Simulation summary

Compound & System & Method & Remark & Result \\
\hline
bcc Mo(110) / 15 atomic planes of O-terminated monoclinic MoO2(010) / bcc Mo(110) junction & films in order from the bottom, supercell of 12/3/12 surface cells, strained ≤ 2.8% to match, close-packed rows of each film at 12° then 12° to those of the film below & LDA + Landauer transport & the same calculation in r2SCAN missed its lab check on sharp joins of pure metals; an idealized interface; a layer is distorted or partly rebuilt; its magnetic state is unsure & ASR (area-specific resistance) 4.40 fΩ m²; mean electron reflection probability 84.5 %; area-normalised Landauer conductance, G/A 0.1920 ×10¹⁵ S/m² \\
asymmetric 26.5° grain boundary (7 -12 4)/(-13 -6 2) (Σ19) in CsCl-type NiAl & - & LAK + Landauer transport & the same calculation in r2SCAN missed its lab check on pure metals' clean boundaries; a form of nearly equal energy has another resistance & ASR (area-specific resistance) 0.489 fΩ m²; mean electron reflection probability for incidence from the (7 -12 4) grain 34.2 %; mean electron reflection probability for incidence from the (-13 -6 2) grain 32.7 %; area-normalised Landauer conductance, G/A 0.6843 ×10¹⁵ S/m² \\
the Σ59 (553)[1-10] symmetric tilt grain boundary in bcc W & - & PBEsol + Landauer transport & the same calculation in r2SCAN missed its lab check & ASR (area-specific resistance) 1.50 fΩ m²; mean electron reflection probability 58.0 %; area-normalised Landauer conductance, G/A 0.3868 ×10¹⁵ S/m² \\
Ti-terminated C49 TiSi2(010) / 7 atomic planes of N-terminated rock-salt TiN(111) / Ti-terminated C49 TiSi2(010) junction & listed bottom to top, 3:5:3 surface-cell match, strain ≤ 2.2%, close-packed rows parallel & r²SCAN + Landauer transport & this method missed its lab check on sharp joins of pure metals; an idealized interface; may not be converged; a lower structure may exist & ASR (area-specific resistance) 11.6 fΩ m²; mean electron reflection probability 71.8 %; area-normalised Landauer conductance, G/A 0.06180 ×10¹⁵ S/m² \\
a fault with a vector of about [0.58 -0.66 0.5], which began as the Rh-rich antiphase boundary on (2 1 0) with displacement vector 1/2[1 -1 1] in CsCl-type RhAl & - & r²SCAN + Landauer transport & this method missed its lab check on pure metals' clean boundaries; it slid to another displacement vector as it relaxed & ASR (area-specific resistance) 1.37 fΩ m²; mean electron reflection probability 37.5 %; area-normalised Landauer conductance, G/A 0.2733 ×10¹⁵ S/m² \\
Σ13 (31-40) twin boundary in WC-type MoP & - & r²SCAN + Landauer transport & this method missed its lab check on pure metals' clean boundaries; may not be converged & ASR (area-specific resistance) 3.65 fΩ m²; mean electron reflection probability 68.6 %; area-normalised Landauer conductance, G/A 0.1882 ×10¹⁵ S/m² \\
C11b MoSi2(110) / C11b WSi2(110) junction & listed bottom to top, strain ≤ 0.2%, close-packed rows parallel & r²SCAN + Landauer transport & this method missed its lab check on sharp joins of pure metals; an idealized interface; sensitive to the cell, as the crystal has few channels & ASR (area-specific resistance) 1.59 fΩ m²; ⟨R⟩ for electrons incident from the bottom MoSi2 10.1 %; mean reflection probability, electrons incident from upper WSi2 22.5 %; area-normalised Landauer conductance, G/A 0.1023 ×10¹⁵ S/m² \\
L1_2 Al3Sc(111)/O/L1_2 Al3Sc(111) junction with 15 O atoms/nm² & from the lower lead upward, close-packed rows aligned, the leads mutually twinned & PBEsol + Landauer transport & the same calculation in r2SCAN missed its lab check on sharp joins of pure metals; an idealized interface; a lower structure may exist & ASR (area-specific resistance) 45.6 fΩ m²; mean electron reflection probability 96.1 %; area-normalised Landauer conductance, G/A 0.02110 ×10¹⁵ S/m² \\
junction of (0001)-oriented hcp ruthenium with (110)-oriented bcc molybdenum & energetically preferred of 3 small samples, layers given bottom to top with 15 and 14 surface cells, strained no more than 1.4%, upper close-packed rows at 11° to the lower, approx. 50% of atoms randomly exchanged between the two atomic layers at the interface & r²SCAN + Landauer transport & this method missed its lab check on sharp joins of pure metals; the mixing is imposed, and needn't be stable & ASR (area-specific resistance) 0.912 fΩ m²; R̄ (incident from bottom Ru) 63.3 %; mean reflection coefficient for electrons arriving from the top Mo layer 48.2 %; area-normalised Landauer conductance, G/A 0.6112 ×10¹⁵ S/m² \\
the fcc Ir(111) / 3.5 B atoms per nm² / fcc Ir(111) junction & listed from the bottom up, close-packed rows parallel, the two leads aligned & LAK + Landauer transport & the same calculation in r2SCAN missed its lab check on sharp joins of pure metals; an idealized interface & ASR (area-specific resistance) 0.148 fΩ m²; mean electron reflection probability 21.6 %; area-normalised Landauer conductance, G/A 1.458 ×10¹⁵ S/m² \\
Mo-terminated A15 Mo3Si(001) / 7 Cl atoms per nm² / Mo2Si-terminated A15 Mo3Si(001) junction & stacking from bottom to top, close-packed rows parallel & LAK + Landauer transport & the same calculation in r2SCAN missed its lab check on sharp joins of pure metals; an idealized interface; may not be converged; a lower structure may exist & ASR (area-specific resistance) 2.40 fΩ m²; mean electron reflection probability 66.3 %; area-normalised Landauer conductance, G/A 0.2759 ×10¹⁵ S/m² \\
the fcc Cu(111) / about 15 Å of melt-quenched TaN / fcc Cu(111) junction & the lowest in energy of 3 small samples, listed from the bottom up, close-packed rows parallel, the two leads aligned & PBEsol + Landauer transport & the same calculation in r2SCAN missed its lab check on sharp joins of pure metals; a learned potential made the glass & ASR (area-specific resistance) 5.81 fΩ m²; mean electron reflection probability 86.6 %; area-normalised Landauer conductance, G/A 0.1492 ×10¹⁵ S/m² \\